cubic RaF₂ (110) (Fm-3m), film thickness 11.2 Å | HSEsol | theoretical smallest direct gap: 6.871 eV
Fe2Co3Ni4 (C2/m), (001) surface, 10.5 Å film | HISS (remark: doubtful: the run may have ended in a false, metastable or unconverged electronic or spin state) | magnetic moment: 1.70 μB/atom
BIBO (BiB₃O₆) | DFT-PBEsol | mean distance from B to its 3 nearest neighbours: 1.404 Å
orthorhombic Mo₃ReSe₈ (Imm2), P_Se (site 4 of 4), substituted fraction x = 1/16 | DFT (LDA) | density of states within about 0.4 eV of the Fermi level: 0.213 states/eV per atom
tetragonal MgZnS₂ (P-4m2), neutral Heᵢ, 32-atom supercell at +1.5% equibiaxial strain parallel to (001), pure elements as reservoirs | GAM | formation energy: 0.70 eV
orthorhombic FeN₂ (Pnnm), Zn_Fe, substituted fraction x = 1/8 | vdW-DF2 | substitution energy: 0.80 eV
Ag3Cu7 (Pmmm), (110) surface, 6.1 Å film | DFT-PBEsol (remark: doubtful: the cells may differ in a second way, such as a distortion that only some of them made, so their differences needn't come from the stated change) | surface energy: 1.48 J/m2
LuB12 (Fm-3m), (001) surface, 7.4 Å film | rev-vdW-DF2 | density of states within about 0.2 eV of the Fermi level: 0.262 states/eV per atom
Au4Cu2Li3 (C2/m) | DFT-PBEsol | volume: 14.4 Å³/atom
La₃Ag₂Al₄, slab cut parallel to the (001) plane, around 8 Å in thickness, indices relative to the ordered structure's axes, outermost Al exchanged for In | DFT-HSE06 | density of states within about 0.2 eV of the Fermi level: 0.410 states/eV per atom
tetragonal Hg₂SnSiAs₄ (I-4), Tl_Hg (site 2 of 2), substituted fraction x = 1/8 | DFT-r2SCAN | theoretical gap between filled and empty levels: 0.000 eV
half-Heusler MnRhSb (110), film thickness 4.2 Å | DFT-HSE06 | work function: 4.23 eV
orthorhombic Ti₅Ru₆Al (Immm), neutral V_Ru (next to 1 Al and 7 Ti), 24-site supercell | optB88-vdW | density of states within about 0.4 eV of the Fermi level: 0.483 states/eV per atom
hexagonal CaVGe₃ (10-10) (P6₃/mmc), film thickness 10.6 Å | HISS | density of states within about 0.2 eV of the Fermi level: 0.190 states/eV per atom
monoclinic Ga₄Al₂N₃P₃ (P2) | DFT-r2SCAN | theoretical gap between filled and empty levels: 0.000 eV
hP12-WB₂, Ga_B (site 1 of 3), 12.5% Ga substitution | DFT-r2SCAN | density of states within about 0.4 eV of the Fermi level: 0.361 states/eV per atom
tetragonal RhPdZnGa (110) (P4mm), film thickness 12.9 Å | r2SCAN+rVV10 | work function: 4.92 eV
rhombohedral Ti₂GaC (11-20) (R3m), film thickness 7.6 Å | DFT-PBEsol | work function: 3.06 eV
tetragonal CuPN₂ (I-42d), Pt_Cu, substituted fraction x = 1/8 | DFT-r2SCAN | lattice constant a: 4.508 Å | lattice constant c: 7.671 Å | mean distance from the doped site to its 4 nearest neighbours: 2.187 Å | change in volume per atom: 1.881 %
monoclinic Hf₅C₃Sn₂ (C2/m), Si_C (site 2 of 2), substituted fraction x = 1/9 | DFT-HSE06 | density of states within about 0.4 eV of the Fermi level: 0.234 states/eV per atom
tetragonal NpAu₂Si₂ (I4/mmm), neutral Si_Au, 25-site supercell | MS-B86bl | density of states within about 0.4 eV of the Fermi level: 1.126 states/eV per atom | spin polarisation near the Fermi level: 70.52 % | net spin moment of the cell: 20.57 μB | largest spin moment on one atom: 3.886 μB
orthorhombic Ca₂PdCuAl₄ (010) (Amm2), film thickness 10.4 Å | HISS | theoretical band gap: 0.00 eV
cubic Cs₂MnBr₆ (111) (Fm-3m), film thickness 12.2 Å | PBEsol+U | magnetic moment: 0.33 μB/atom
infinite-layer SrCuO2 (P4/mmm), Pt substituting for Cu, 1 in 8 | DFT (LDA) | density of states within about 0.4 eV of the Fermi level: 0.345 states/eV per atom
triclinic Zn₄HfSn₃O₁₂ (P-1) | DFT-r2SCAN | density: 7.392 g/cm³ | mean distance to the nearest neighbour: 2.019 Å | lattice constant a: 5.305 Å | lattice constant b: 5.349 Å | lattice constant c: 7.821 Å | mean distance from Hf to its 6 nearest neighbours: 2.077 Å
hexagonal NbIrZn (P-62m), Li_Zn, substituted fraction x = 1/9 | PET-OMat-S (machine-learned potential) | substitution energy: 0.52 eV
tetragonal LiLa₂CuO₂S₂ (P-4m2), neutral V_Cu, 32-site supercell | DFT-r2SCAN (remark: doubtful: the moment doesn't fit the electron count, so bands are partly filled on this k-mesh) | theoretical widest gap near the Fermi level: 2.952 eV | theoretical gap between filled and empty levels: 0.000 eV
hexagonal Sc₃AlN₂ (P6₃/mmc), neutral V_N, 48-site supercell | DFT-PBEsol | density of states within about 0.4 eV of the Fermi level: 0.430 states/eV per atom
monoclinic CrHfCN (Cm), neutral V_N, 32-site supercell | r2SCAN+rVV10 (remark: doubtful: the moment doesn't fit the electron count, so bands are partly filled on this k-mesh) | theoretical gap between filled and empty levels: 0.000 eV
Sr2AuGe3 (Fmmm), Zn substituting for Au, 1 in 4 | r2SCAN+SOC (remark: doubtful: it includes the strain energy of another functional's geometry) | substitution energy: 0.95 eV
Mo3Zn2N (P4132), (001) surface, 5.0 Å film | r2SCAN+D3(BJ) | surface energy: 2.93 J/m2
orthorhombic MnNiGe (001) (Pnma), film thickness 3.5 Å | DFT-HSE06 | work function: 4.09 eV